SiC (F-43m), coherent twin boundary on (111), a rotation twin, under 3% compressive strain along the plane's normal, counting the work against that constant stress by r2SCAN (remark: not checked against measurements) → fault energy per unit area 10.4 mJ/m²